DFT results

VMo2Se2Te4 in P3m1
functional: DFT-HSE06
magnetic moment: 0.12 μB/atom

CrAsS4, sheet, on the lattice of CrPS4
functional: rev-vdW-DF2
magnetic moment: 0.50 μB/atom

Rb<sub>2</sub>CuCrCl<sub>6</sub> in P-3m1, no. 164, 120° spin spiral
functional: DFT-HSE06
magnetic moment: 0.00 μB/atom

Fe5Ni7 in C2/m
functional: TM
magnetic moment: 1.48 μB/atom

Ge<sub>2</sub>MnTe<sub>4</sub> in R-3m, no. 166
functional: mBEEF
magnetic moment: 0.50 μB/atom

HfZrVSe<sub>6</sub> in R3, no. 146
functional: HSE06+D3(BJ)
magnetic moment: 0.17 μB/atom

Zr<sub>2</sub>VN<sub>3</sub> in Immm, no. 71, +1% uniaxial deformation along [100], cell otherwise fixed
functional: DFT (LDA)
magnetic moment: 0.19 μB/atom

Co<sub>3</sub>AlS<sub>4</sub> in I-42m, no. 121
functional: DFT-r2SCAN
magnetic moment: 1.00 μB/atom

CrMnAs<sub>2</sub> in Pmn2<sub>1</sub>, no. 31
functional: DFT-HSE06
remark: doubtful: it relaxed to a cell whose proportions differ from the given one's by over 8%
magnetic moment: 1.75 μB/atom

FeB in Pnma, no. 62, +−+− spin arrangement
functional: DFT-r2SCAN
magnetic moment: 0.00 μB/atom
lab value: FeB (Pnma): saturation moment per atom = 0.56 μB (extrapolated to 0 K)

Sr4Cr2C in I41/amd
functional: DFT-r2SCAN
remark: not the ground state
magnetic moment: 1.57 μB/atom

Ba2CoPtN in P4/mmm, at 6 GPa
functional: DFT-r2SCAN
magnetic moment: 0.00 μB/atom

NaFeS<sub>2</sub> in I-42d, no. 122, in the unit cell of AgFeS<sub>2</sub>
functional: DFT-PBEsol
magnetic moment: 0.00 μB/atom

CoCuO<sub>4</sub> in I4<sub>1</sub>md, no. 109, 4 GPa
functional: DFT-r2SCAN
magnetic moment: 0.33 μB/atom

Ti2Mn2Co2GaAl in P-4m2
functional: DFT-PBEsol
magnetic moment: 0.24 μB/atom

WIrCoCu in F-43m, no. 216
functional: DFT-HSE06
magnetic moment: 0.27 μB/atom